DFT results

AlB2-type TaB2, +2.25% shear strain between [11-20] and [1-100]
functional: PBE
lowest optical-branch frequency at the BZ center (negative for an imaginary mode): 383.4 cm-1

Zn2SeTe [P-4m2], -1% uniaxial strain along [110]
functional: PBE
a-axis lattice constant: 4.208 Å
lattice parameter c: 5.967 Å
mass density: 5.302 g/cc
average distance from each atom to its closest neighbor: 2.550 Å
d_min(Te–first shell): 2.641 Å
longest Te bond length in the first coordination shell: 2.641 Å

n = 2 Ruddlesden–Popper Sr3Ti2O7, -2% biaxial strain in the (001) plane
functional: PET-OMAD-S (machine-learned potential)
strain energy: 10.04 meV atom⁻¹
mean in-plane stress σ_∥ (positive = tensile): -6.608 GPa

TiTaGe2Si2 [F222, No. 22]
functional: PBEsol
E_f: -0.50 eV atom⁻¹

Co2ZrSnH6 [Amm2, No. 38], spins alternating (100) planes
functional: PBE
mass density: 6.281 g/cc
average distance from each atom to its closest neighbor: 1.737 Å

ZrRuAs [P-62m]
functional: revTPSS
N(E) within ~0.2 eV of E_F: 0.634 states/eV per atom

PdAu3 [I4/mmm, No. 139], +0.75% uniaxial strain along [001]
functional: PET-OMat-S (machine-learned potential)
strain energy: 0.104 meV atom⁻¹
uniaxial stress (tension positive): 0.257 GPa

ordered Ge0.75Si0.25 [Cm, No. 8]
functional: GFN1-xTB (tight binding)
elastic Debye temperature θ_D: 338.5 K